Simulation summary

rhombohedral PtRb$_{4}$As$_{2}$ (R-3m, #166), point defect $\mathrm{Te_{As}}$, 1 in 8
functional: GGA-PBEsol
D(E) averaged from about 0.4 eV below to about 0.4 eV above E$_{F}$: 0.667 states/eV per atom

rhombohedral Al$_{2}$Au$_{3}$(10-11) (R-3m, #166), 10.5 Å film
functional: r²SCAN
D(E) averaged from about 0.2 eV below to about 0.2 eV above E$_{F}$: 0.354 states/eV per atom

tetragonal ZnHgMg$_{2}$S$_{4}$ (I-42m, #121)
functional: SCAN+rVV10
average electron effective mass: 0.22 m_e

orthorhombic AlPtMo$_{5}$Ti (Pmm2, #25)
functional: r²SCAN
elastic Debye temperature θ$_{D}$: 424.4 K

orthorhombic MoWS$_{2}$Se$_{2}$ (Pmc2$_{1}$, #26), atomically thin sheet, 1 layer
functional: PET-OMat-S+D3(BJ) (machine-learned potential)
energy of cleavage: 0.51 J m⁻²

CsBH4 (F-43m), (110) surface, 12.8 Å film
functional: HSE
electron affinity χ: 0.88 eV

monoclinic Sn$_{2}$PbCs$_{2}$Te$_{4}$ (C2/m, #12)
functional: r2SCAN+rVV10
average electron effective mass: 0.29 m_e

tetragonal MnSc$_{2}$Ge$_{2}$ (P4/mbm, #127), point defect $\mathrm{Mo_{Mn}}$, 1 in 6
functional: r²SCAN
remark: not the ground state
length of lattice vector a: 6.749 angstrom
c: 3.995 angstrom
average distance from the dopant site to its 4 nearest neighbors: 2.645 angstrom
relative change in volume per atom: -0.295 %